Task: estimate the PBEsol result for tetragonal TiO₂ (P4₂/mnm) (on the lattice of SnO2).
Answer: average nearest-neighbor distance ⟨dNN⟩ 2.052 Å and average distance from the Ti site to its 6 nearest neighbors 2.063 Å

Q: What does HSE06 give for Ba2TiSnO6 (P4/mmm) (+3% uniaxial strain along [110])?
A: The computed band gap is 3.16 eV.

Task: estimate the PBE result for triclinic BiLi₂AsCl₁₂ (P-1).
Answer: heat of formation -0.78 eV/atom

Measurements on unstrained GeTe (rhombohedral, R3m) find a highest zone-centre phonon of 122 cm⁻¹ (A1 mode, Raman).
Task: estimate the PET-MAD-S 1.6 (machine-learned potential) result for α-GeTe (R3m) (+1.6% biaxial strain in the (0001) plane, other dimensions held) (remark: without LO-TO splitting).
Answer: highest Γ-point phonon frequency 144 cm-1

Task: estimate the PET-OMat-S (machine-learned potential) result for orthorhombic ZrHfN (Cmmm) (+1% uniaxial strain along [010]) (remark: without LO-TO splitting).
Answer: highest Γ-point phonon frequency 511 cm-1

Task: estimate the SevenNet-l3i5+D3(BJ) (machine-learned potential) result for wurtzite CdTe (P6₃mc) (+1.6% biaxial strain in the (0001) plane).
Answer: elastic strain energy 3.405 meV atom⁻¹ and average in-plane normal stress (+ tensile, − compressive) 0.963 GPa

Task: estimate the HSE06@PBE result for Ca2ZrHfO6 (Fm-3m) (on the lattice of Sr2ZrHfO6).
Answer: computed minimum direct energy gap 5.254 eV

Task: estimate the PBE+U result for tetragonal MnCuNa₄F₈ (P4/mmm).
Answer: average volume per atom 14.4 Å^3/atom